When a C atom (in C2H6In; bonded to 3 H and In; one of 2 alike) of reacted InMe3 (split into C2H6In (on O) and CH3 (on Si)) on amorphous SiO2 surface with Si-CH3 species at an areal density of 4.1 nm⁻² (coverage 0.69 per nm²) is calculated with HSE06 ΔSCF on r2SCAN+rVV10 geometries (remark: its lab check passed, but had no case like this; one small patch, and a learned potential made the glass; other products may be lower), the binding energy Eb of the carbon 1s level with respect to the vacuum level of the surface without adsorbates (calibrated to one measured line) is 289.27 eV.